DFT results

compound & space group & system & method & zero-phonon line for electron capture in charge state +1 [eV] & relaxation energy for electron capture in charge state +1 [eV] & mean phonon energy E$_{ph}$ for capture of an electron by the +1 charge state [meV] & lower-bound Huang-Rhys factor for capture of an electron by the defect with charge +1 & classical barrier for electron capture by multiphonon emission at a center of charge +1 [eV] & 300 K emission peak width (FWHM) for capture of a CBM electron by the +1 charge state [eV] \\
\hline
cubic Sc2O3 & Ia-3 & La on Sc's site, on the 8a site with 6 O neighbours at a mean 2.12 Å & r2SCAN with HSE06 band edges + a polaron self-interaction correction & 5.02 & 1.21 & 62 & 19.6 & 2.98 & 0.71 \\